W3Ge2Si4 (space group Fmm2), (100) surface, 9.2 Å film by DFT-r2SCAN (remark: doubtful: it includes the strain energy of another functional's geometry) → surface energy σ 2.2 J/m2
hexagonal Cu2SnBi(11-20) surface (space group P-6m2), slab thickness = 8.5 Å by PET-OMat-S (machine-learned potential) → surface energy σ 0.7 J/m2
NbWSe3Te (space group P3m1), In substituting for Nb, 1 in 4 by PBE+D3(BJ) → cell length a 3.356 angstrom, c 13.41 angstrom, average distance from the dopant site to its 6 nearest neighbors 2.908 angstrom, change in cell volume per atom 1.058 %
monoclinic AlPO4(001) surface (space group P2_1), slab thickness = 9.0 Å by PBE+D3(BJ) → electron affinity χ 4.1 eV